{"formula": "RuNiCuGa", "sg": "F-43m", "xc": "HISS", "density of states within about 0.2 eV of the Fermi level [states/eV per atom]": 0.536, "mean Fermi velocity [10⁵ m/s]": 6.061, "shear modulus (Hill average) [GPa]": 83.14, "Young's modulus (Hill average) [GPa]": 220.4, "elastic constant C11 [GPa]": 268.6, "elastic constant C12 [GPa]": 180.8}
{"formula": "V2W3CN4", "sg": "P3m1", "xc": "HSE06", "density of states within about 0.2 eV of the Fermi level [states/eV per atom]": 0.332}
{"formula": "KO2F2", "sg": "C2/m", "xc": "PBEsol", "density of states within about 0.2 eV of the Fermi level [states/eV per atom]": 0.638}
{"formula": "ordered PdGe0.5Si0.5", "sg": "Pmc2_1", "case": "lattice fixed to that of Ni2GeSi", "xc": "r2SCAN", "density of states within about 0.2 eV of the Fermi level [states/eV per atom]": 0.175}
{"formula": "ZrPt2Se3Te3", "sg": "P3m1", "xc": "r2SCAN+D3(BJ)", "density of states within about 0.2 eV of the Fermi level [states/eV per atom]": 0.199}
{"formula": "HfPtPd2", "sg": "P4/mmm", "xc": "SCAN", "density of states within about 0.2 eV of the Fermi level [states/eV per atom]": 0.134}
{"formula": "ScPd2CuGa2", "sg": "P-3m1", "xc": "HSE06", "density of states within about 0.2 eV of the Fermi level [states/eV per atom]": 0.338}
{"formula": "MgTiCuPt", "sg": "F-43m", "xc": "PBEsol", "density of states within about 0.2 eV of the Fermi level [states/eV per atom]": 0.798, "mean Fermi velocity [10⁵ m/s]": 3.134, "shear modulus (Hill average) [GPa]": 51.47, "Young's modulus (Hill average) [GPa]": 138.0, "Drude plasma energy (mean over directions) [eV]": 3.924, "resistivity times mean free path, ρλ (mean over directions) [10⁻¹⁶ Ω m²]": 10.74}